compound	symmetry	method	E_form [eV atom⁻¹]
HfRhPtAu	No. 119	r²SCAN	-0.8
AgGe4Te5	No. 139	r2SCAN+rVV10	0.0
Mn6Ga5	No. 12	r²SCAN	-0.2
Ni4CuGe	C2/m	r²SCAN	-0.1
ZnFeF5	No. 14	r2SCAN+U	-2.6
YFeGe2	No. 62	r²SCAN	-0.5
Ti2AlB6	No. 191	r²SCAN	-0.7
Ba3In2As4	No. 58	r2SCAN+rVV10	-1.1